First-principles data

Compound & Case & Method & Distance from Ta to Ge (the 3rd nearest Ge among the neighbors of Ta and of its starting site) [Å] & Stretching force constant between Ta and Ge (the 3rd nearest Ge among the neighbors of Ta and of its starting site) [eV/Å²] & Distance from Ta to Ge (the 4th to 6th nearest Ge among the neighbors of Ta and of its starting site) [Å] & Stretching force constant between Ta and Ge (the 4th to 6th nearest Ge among the neighbors of Ta and of its starting site) [eV/Å²] & Distance from Ta to Ge (the 7th nearest Ge among the neighbors of Ta and of its starting site) [Å] & Stretching force constant between Ta and Ge (the 7th nearest Ge among the neighbors of Ta and of its starting site) [eV/Å²] \\
\hline
zinc-blende Ge$_{0.5}$Si$_{0.5}$ & Ta-on-Si substitution, ordered model, charge +1, Ta relaxed off the site, like an interstitial beside a vacancy & r²SCAN & 2.65 & 5.6 & 3.00 & 1.7 & 4.38 & 0.3 \\